DFT results

We ran PBEsol + Boltzmann transport with a constant mean free path on delta-Ga (relaxed using the r2SCAN functional) (remark: the same calculation in r2SCAN missed its lab check; the mean Hall coefficient's sign depends on the scattering that is assumed) and found that its ordinary R_H (B ∥ a, B → 0, 295 K) is 0.170 ×10⁻¹⁰ m³/C, its normal Hall coefficient at 295 K in a weak magnetic field parallel to c (negative for n-type conduction) is -0.563 ×10⁻¹⁰ m³/C and its 295 K ordinary Hall coeff. (low field, avg. over directions, − for electrons, + for holes) is -0.074 ×10⁻¹⁰ m³/C.
When interstitial O in amorphous In-Ga-Zn oxide (In:Ga:Zn = 4:1:1) (at a site where it rests at charge 0 as a peroxide ion, with O bonded to Ga at 1.89 Å, In at 2.26 Å, and O bonded to Zn at 1.98 Å, In at 2.21 Å, Ga at 2.21 Å) is calculated with DFT-r2SCAN (remark: a learned potential made the glass; not checked against measurements, and a related check on crystals missed; a single hole may be bound too weakly; one site in one model; includes a lasting rearrangement of the glass), the effective U parameter (correlation energy) is 0.51 eV.
When the reaction O-H* + PH2(tBu) → O-PH2* + isobutane (PH2(tBu) = (tert-butyl)phosphine) on amorphous SiO2 with a methylated surface, used as a model of SiOCH, having 2.8 Si-CH3 and 1.4 OH per square nanometer (1.45 nm² surface unit cell) is calculated with HSE06-D3(BJ)//r2SCAN+rVV10 (remark: not checked against measurements; one patch of a glass that a learned potential made; the slab may have a lower form), the reaction energy to the fully separated products, referenced to the separated reactants is -0.37 eV.
When the gas-phase dissociation AlMe2(SiCl3)⁺ (rearranged) → AlMe2 + SiCl3⁺ is calculated with ωB97M-V//ωB97X-D3(BJ) (remark: not checked against measurements), the dissociation energy (T = 0 K) is 2.69 eV.
When Mo(cyclo[CCHCHCHCHCH])(CO)3* on the Mo(110) surface is calculated with RPBE//rev-vdW-DF2 (remark: the same calculation in rev-vdW-DF2 missed its lab check), the formation energy relative to Mo(s), CH4(g), H2O(g) and H2(g) is 11.16 eV.
We ran collision-limit rate theory on r2SCAN-D4//ωB97X-D3(BJ) on the insertion reaction ZrCl4 + SiCl2 → Zr(SiCl3)Cl3 in the gas phase (remark: the same calculation in ωB97M-V missed its lab check on rates; no saddle was found, and the real rate may be far lower; may be far slower at low pressure; the bond is only partly broken in the product) and found that its decadic logarithm of an upper limit on the reaction rate constant in cm³ per molecule per second at 100 °C in the high-pressure limit is -9.6, its decadic logarithm of an upper limit on the reaction rate constant in cm³ per molecule per second at 200 °C in the high-pressure limit is -9.6, its decadic logarithm of an upper limit on the reaction rate constant in cm³ per molecule per second at 300 °C in the high-pressure limit is -9.8 and its decadic logarithm of an upper limit on the reaction rate constant in cm³ per molecule per second at 400 °C in the high-pressure limit is -10.3.
When the reaction Mo(NtBu)2(NMe2)* + H2 → MoH(NtBu)(NHtBu)(NMe2)* on amorphous Si3N4 with 4.3 NH2 and 4.3 NH per nm², carrying the product of N-H* + Mo(NtBu)2(NMe2)2 → N-Mo(NtBu)2(NMe2)* + HNMe2 (2.33 nm² surface unit cell) is calculated with rev-vdW-DF2//r2SCAN+rVV10 (remark: not checked against measurements; its edge-sharing tetrahedra may be unusually reactive; one patch of a glass that a learned potential made; the slab has a lower form), the barrier height measured from the adsorbed state is 1.29 eV, the E_TS relative to the separated reactants is 1.19 eV and the ΔE_rxn (separated reactants → adsorbed products) is 0.32 eV.
When the reaction of adsorbed N,N'-diisopropylacetamidinate with adsorbed N2H4 to give adsorbed N,N'-diisopropylacetamidine and adsorbed NH2NH on Cu(111) (HiPr-amd: N,N'-diisopropylacetamidine, iPr-amd: N,N'-diisopropylacetamidinate) is calculated with r2SCAN+rVV10//rev-vdW-DF2 (remark: not checked against measurements), the reaction energy with each species adsorbed separately is -0.15 eV.
We ran r2SCAN+rVV10 on the removal of one surface atom as Ru(g) on bare Ru(0001) following bromine adsorption, 5.3 × 10¹⁴ cm⁻² Br added (surface unit cell of 0.76 nm²) (remark: not checked against measurements; an upper bound) and found that its removal energy at the easiest site found, with any ligands taken from the surface is 8.25 eV.
When the reaction Mo((CH3)3CN)2* → Mo((CH3)3CN)* + (CH3)3CN* on Si-terminated Mo3Si(110) is calculated with rev-vdW-DF2, the d(Mo–N) at the transition state for the bond being cleaved is 2.85 Å, the magnitude of the TS imaginary frequency with the slab atoms held fixed is 81 cm⁻¹, the Q_ads^TS (Bader, net) is -1.60 e and the E_ZPE(TS) − E_ZPE(IS) is -0.03 eV.
We ran r2SCAN+rVV10 on Hf0.5Zr0.5O2:Ga (Pca2₁, 6.25% cation-site substitution, 1.56% of O sites vacant for charge balance) ((001) epitaxial film, biaxial strain of -3%, alloy modelled by one Hf15Zr15Ga2O63 SQS, spatially uniform switching by oxygen transit through the metal planes, via Pbcm) (remark: this method missed its lab check; real films switch at far lower fields) and found that its theoretical intrinsic coercivity from the steepest slope of the polarization-reversal path, forward is 13.4 MV/cm and its intrinsic coercive field from the maximum slope of the switching path, backward is 12.0 MV/cm.
We ran r2SCAN+rVV10 on a ferroelectric Pca2_1 Hf0.5Zr0.5O2(001) film sandwiched between Ni(110) electrodes under short-circuit conditions (fcc nickel strained onto a cation-ordered film of 8 cation planes, sharp-interface monodomain model, polarization relative to the cubic CaF₂-type structure, first plane at the tail of the polarization vector) (remark: not checked against measurements) and found that its average cation Bader charge in cation layer 7 is 2.67 e and its average cation Bader charge in cation layer 8 is 2.42 e.
When a Ti atom (in C9H21O3Ti; bonded to 3 O, and to 3 O of the surface) of the adsorbed product of the step O-H* + Ti(OiPr)4 → O-Ti(OiPr)3* + iPrOH on α-Al2O3 (0001) (hydroxylated, bridging OH: 15.3 nm⁻²) (at a coverage of 0.73/nm²) is calculated with r2SCAN ΔSCF on r2SCAN+rVV10 geometries (remark: its lab check passed, but had no case like this; its calibration, in a metal, may not carry over; the product may have lower forms; less sure for a transition metal in a compound), the E_B(Ti 2p3/2) (adsorbate-free surface E_vac = 0, calibrated to one experimental line) is 461.33 eV.
When interstitial Na in cubic BAs (F-43m) (charge +1, no free-carrier scattering, 1e20 defects/cm³) is calculated with r2SCAN + T-matrix and Boltzmann transport (remark: this method missed its lab check on dopants that give free carriers), the mean inverse phonon lifetime at 1.5 THz from defect-induced force-constant changes alone is 0.12 ns⁻¹, the mean inverse phonon lifetime at 2 THz from defect-induced force-constant changes alone is 0.41 ns⁻¹, the mean inverse phonon lifetime at 3 THz from defect-induced force-constant changes alone is 2.4 ns⁻¹, the mean inverse phonon lifetime at 4 THz from defect-induced force-constant changes alone is 12 ns⁻¹, the mean inverse phonon lifetime at 6 THz from defect-induced force-constant changes alone is 81 ns⁻¹ and the mean inverse phonon lifetime at 8 THz from defect-induced force-constant changes alone is 81 ns⁻¹.
When B2 HgLu (relaxed using the r2SCAN functional) is calculated with LAK + Boltzmann transport with a constant relaxation time (remark: the same calculation in r2SCAN missed its lab check on Hall coefficients for a constant mean free path), the low-field ordinary Hall constant at 295 K (positive if hole-like) is 0.288 ×10⁻¹⁰ m³/C.
When a C atom (bonded to 2 Ru and 2 Al of the surface) of reacted CF (split into C (on Al and Ru) and F (on Al and Ru)) on bare RuAl(110) surface (at a coverage of 1.00/nm²) is calculated with PBEsol ΔSCF on r2SCAN+rVV10 geometries (remark: not checked against measurements; other products may be lower), the E_B(C 1s) + Φ(adsorbate-free surface) − E_B(C 1s of C bonded to 4 H in gas-phase CH4) is -2.47 eV.
We ran DFT-r2SCAN on a Ga atom (bonded to 4 O; to 5 O without the defect; 3.42 Å from the defect) at an O vacancy holding one H (charge +1; as H on metal; the missing O was bonded to 1 In and 3 Ga; nearest metals Ga at 2.0 Å, In at 2.3 Å, Ga at 2.4 Å, Ga at 2.9 Å and In at 3.6 Å) in amorphous In-Ga mixed oxide with a molar In-to-Ga ratio of 1:5 (remark: not checked against measurements; a learned potential made the glass; without the cell's charged background, about 0.2 eV higher per unit of positive charge; with the core hole its sign may differ) and found that its Ga 1s XPS binding energy shift (initial-state approximation) referenced to the mean of all Ga sites in the defect-free film is 0.05 eV and its Ga 1s BE shift (initial state only, same atom, defective minus pristine) is -0.07 eV.
We ran HISS on C(i) in beta-Ga2O3 (total magnetic moment 0 μB for q = 0 and 1 μB for q = -1, metastable configuration at q = 0) (remark: a lower electronic state was found; one vibration describes it poorly; from an extrapolated curve; such values missed their lab check) and found that its S_HR in charge state -1, from the geometry of charge state 0 is 83.
When intact adsorbed NO on bare Pnma-NiSi(010) (shortest cell edge along b) (at a coverage of 0.89/nm²) is calculated with r2SCAN on r2SCAN+rVV10 geometries (remark: the thin slab distorts; the surface is metastable, as it has a lower form; at best metastable, as a reacted form is lower), the work function after adsorption is 4.98 eV.
We ran ωB97X-D3(BJ) on gaseous InH2Br⁺ (doublet, cation of: bromodihydridoindium) and found that its centre-to-ligand In–H distance is 1.666 Å, its R_In–Br is 2.789 Å, its Br–In–H valence angle is 98 ° and its H–In–H angle is 165 °.
When the etch step (*N)2(*NCl)GaCl → the surface without it + GaCl(g) (GaCl leaving; once the site has reacted with 1 Cl2) on bare (10-10) surface of GaN (0.99 nm² supercell) is calculated with r2SCAN+rVV10 (remark: not checked against measurements; it's only for a move to another site; the product is barely a minimum), the reaction energy (to the adsorbed products, before desorption) is 3.38 eV.
When a Cl atom (in Cl4Si2; bonded to Si; one of 4 alike) of the adsorbed product of the step O-H* + O-Si(SiCl3)Cl2* → (O)2Si(SiCl3)Cl* + HCl (earlier: Si2Cl6 binds at O-H and loses Cl as HCl; SiCl3 = trichlorosilyl) on amorphous InGaZnO4 with 6.9 OH per nm² (coverage 0.86 per nm²) is calculated with r2SCAN+rVV10 (remark: one small patch, and a learned potential made the glass; the surface is metastable, as it has a lower form; the product may have lower forms), the d(Cl–Si) is 2.04 Å and the z − z(top heavy atom of the adsorbate-free surface) is 3.7 Å.
When the gas-phase ion-pair formation e⁻ + Ta(NtBu)(NH2)3 → Ta(NH2)3⁺ + NtBu⁻ + e⁻ is calculated with r2SCAN-D4//ωB97X-D3(BJ) (remark: not checked against measurements), the thermochemical threshold at 0 K is 11.18 eV.
When the etch step *HfF4 + HCl(g) → *HfF4-Cl + H (on 1 O) (HCl splitting its H-Cl bond) on amorphous HfO2 with 6.7 F per nm² (at a site where one Hf atom starts bonded to O at 1.96, O at 2.03, O at 2.03, F at 2.16, F at 2.18, F at 2.25, F at 2.43 Å, 1.19 nm² cell) is calculated with rev-vdW-DF2//r2SCAN+rVV10 (remark: not checked against measurements; a barrierless path may exist; a higher saddle may lie on the way; one patch of a glass that a learned potential made; one site of one small amorphous model; other bonds change too; the product isn't quite the equation's; the saddle covers only a later part of the step; the saddle covers only part of the step; the saddle may be that of another motion; the surface is metastable, as it has a lower form), the reverse activation energy is 0.53 eV.
We ran r2SCAN+rVV10 on SiCl4 adsorbed on fluorinated hexagonal La2O3(0001), with 15.0 F per nm² (intact molecule, surface coverage 0.83 nm^-2) (remark: not checked against measurements; one of several forms of this termination; the surface is metastable, as it has a lower form) and found that its adsorption energy E_ads (negative = exothermic) is -0.61 eV.
We ran r2SCAN+rVV10 on wurtzite AlN with Zn on 8.33% of the cation sites and Si on 8.33% of the cation sites ((0001) film at -1% biaxial strain, one quasi-random Al40Zn4Si4N48 cell, uniform polarization reversal through the layered hexagonal structure) (remark: this method missed its lab check; real films switch at far lower fields) and found that its theoretical intrinsic coercivity from the steepest slope of the polarization-reversal path, forward is 42.9 MV/cm and its intrinsic coercive field from the maximum slope of the switching path, backward is 43.1 MV/cm.
We ran CCSD(T)//PBE0-D3(BJ) on the gas-phase reaction MoHCp(CO)3 → MoHCp(CO)2 + CO (remark: the same calculation in ωB97M-V missed its lab check; a ground state's spin is unsure) and found that its reaction enthalpy at 298 K is 209.5 kJ/mol.
When the reaction SiF* + H* → HF* + Si* on Si-terminated hexagonal MoSi2(10-11) is calculated with harmonic transition-state theory on optB88-vdW//rev-vdW-DF2 (remark: the same calculation in rev-vdW-DF2 missed its lab check on barriers), the log10(k_f/s⁻¹) at 200 °C, per site at unit coverages is -7.5, the log10(k_f/s⁻¹) at 300 °C, per site at unit coverages is -3.8, the log10(k_f/s⁻¹) at 400 °C, per site at unit coverages is -1.3 and the log10 k_b (s⁻¹ per site, unit coverages) at 300 °C is 8.6.
When outward H diffusion at Rh(111) (1.8 H atoms/nm², from the lowest-energy site at a depth of 2.15–4.3 Å to the lowest-energy site within 2.15 Å below the surface) is calculated with BEEF-vdW on rescaled rev-vdW-DF2 geometries, the overall barrier height excluding zero-point energy is 0.43 eV.
When the gas-phase ion-pair formation e⁻ + BCl2(OiPr) → BCl2⁻ + OiPr⁺ (rearranged) + e⁻ is calculated with ωB97M-V//ωB97X-D3(BJ) (remark: not checked against measurements), the thermochemical threshold at 0 K is 10.09 eV.
We ran DFT-PBEsol on rocksalt-structured Al0.83Sc0.17N with substitutional Y at a cation fraction of 8.33% (fully relaxed, single Al36Sc8Y4N48 SQS) (remark: the same calculation in r2SCAN+rVV10 missed its lab check) and found that its relative energy (wurtzite phase = 0) is 142.5 meV per formula unit.
We ran DFT (LDA) on La,Ta-codoped polar orthorhombic Hf0.5Zr0.5O2 (Pca2₁) with 6.25% La and 6.25% Ta on the cation sites (fully relaxed, one Hf14Zr14La2Ta2O64 SQS, uniform switching through the tetragonal P4_2/nmc structure) (remark: not checked against measurements) and found that its ferroelectric switching energy barrier is 36.5 meV per formula unit, its energy difference between the reversed and initial states at fixed dopant positions is -6.7 meV per formula unit and its half of the polarisation reversal 2P_s along the c-axis is 54.1 μC/cm2.